Computed values

Task: estimate the HSE06 hybrid DFT result for PdCu₄Ni₂ (No. 2).
Answer: computed band gap 0.00 eV

Q: What does r2SCAN meta-GGA give for the Ta₄Mo (101̄1) surface (No. 166) (11.5 Å film)?
A: The density of states within about 0.2 eV of the Fermi level is 0.970 states/eV per atom.

Q: What does r2SCAN meta-GGA give for CrIr₅ (No. 38)?
A: The density is 20.26 g/cm³, the mean distance to the nearest neighbour is 2.652 Å, the lattice constant a is 4.324 Å, the lattice constant b is 2.719 Å, the lattice constant c is 14.13 Å and the mean distance from Ir to its 12 nearest neighbours is 2.701 Å.

Task: estimate the MVS result for Ba₂SiSe₃S₂ (No. 8).
Answer: electron effective mass 1.35 electron masses

Task: estimate the r2SCAN meta-GGA result for Nb₄ZnSnC₂ (No. 187).
Answer: density of states within about 0.2 eV of the Fermi level 0.491 states/eV per atom

Task: estimate the PBEsol+SOC result for the MgAgAs-type TmAuSn (110) surface (4.7 Å film).
Answer: density of states within about 0.2 eV of the Fermi level 3.634 states/eV per atom, largest spin moment on one atom 1.116 μB and largest orbital moment on one atom, in size 2.173 μB

Task: estimate the DFT (PBEsol) result for a (100) film of SrPtAuSn2 (about 9 Å thick (on the ordered crystal's own axes), with Pb for the outermost Sn) (remark: doubtful).
Answer: density of states within about 0.2 eV of the Fermi level 0.490 states/eV per atom

Q: What does r²SCAN+SOC give for the MoAl (001) surface (No. 227) (9.3 Å film) (remark: doubtful: it includes the strain energy of another functional's geometry)?
A: The surface energy is 2.43 J/m².

Q: What does r2SCAN meta-GGA give for a thin (0001)-oriented layer of Pt₂Cu (about 13 Å thick, with Pd for the outermost Pt)?
A: The work function is 5.20 eV.

Q: What does r²SCAN+SOC give for Pb on the Ga site in SrAg₃Ga₂ (No. 191) (1 in 12) (remark: doubtful: it includes the strain energy of another functional's geometry)?
A: The substitution energy is 0.58 eV.

Task: estimate the r2SCAN meta-GGA result for calcium dioxide (No. 71).
Answer: volume 12.7 Å³ per atom

Task: estimate the r2SCAN meta-GGA result for Sn₂Ge₃C (No. 8).
Answer: computed band gap 0.00 eV

Task: estimate the HSE06 hybrid DFT result for Pb on the Pt site in Pt₂Al₃ (No. 164) (1 in 18).
Answer: density of states within about 0.4 eV of the Fermi level 0.137 states/eV per atom

Q: What does HSE06 hybrid DFT give for Ba₅In₂Sn (No. 69)?
A: The density of states within about 0.4 eV of the Fermi level is 0.842 states/eV per atom.

Q: What does HSE12 give for B on the C site in discandium carbide (No. 164) (1 in 9)?
A: The density of states within about 0.4 eV of the Fermi level is 0.448 states/eV per atom.

Q: What does r2SCAN meta-GGA give for WRu₁₂ (No. 204)?
A: The lattice constant a is 7.174 Å.

Task: estimate the r2SCAN meta-GGA result for the (10-10) surface of MgYNi2Si2 (P-3m1) (13.9 Å film).
Answer: mean distance to the nearest neighbour 2.450 Å, distance between the film's outermost nuclei 12.70 Å and shortest distance between two atoms 2.193 Å

Q: What does HSE06 hybrid DFT give for the Cs₂PtF₄Cl₂ (100) surface (No. 139) (3.5 Å film)?
A: The mean distance to the nearest neighbour is 2.289 Å, the distance between the film's outermost nuclei is 2.565 Å and the shortest distance between two atoms is 1.958 Å.

Q: What does rMS-RPBEl give for K₄Ag₃AuC₈ (No. 69)?
A: The electron effective mass is 0.39 electron masses.

Q: What does r2SCAN meta-GGA give for AgTeCl₅F (No. 107) (remark: doubtful)?
A: The mean distance from F to its nearest neighbour is 1.995 Å.

Q: What does HSE06 hybrid DFT give for As substituting for Zn (site 2 of 3) in Zn2SiO4-V (Imma) (1 in 8) (remark: doubtful: it includes the strain energy of another functional's geometry)?
A: The substitution energy is 4.81 eV.

Q: What does HSEsol give for a neutral S-on-Se antisite (site 1 of 3) in Sc4SSe5 (C2/m) (30-atom cell)?
A: The density of states within about 0.4 eV of the Fermi level is 0.032 states/eV per atom.

Q: What does PET-MAD-S 1.6 (machine-learned potential) give for Cl on the B site in Pt₂B (No. 194) (1 in 8)?
A: The substitution energy is 3.79 eV.

Task: estimate the DFT (PBEsol) result for a thin (010)-oriented layer of IrCo (about 8 Å thick ({0001} on the underlying hexagonal axes)).
Answer: density of states within about 0.2 eV of the Fermi level 1.403 states/eV per atom, spin polarisation near the Fermi level -11.86 % and largest spin moment on one atom 1.487 μB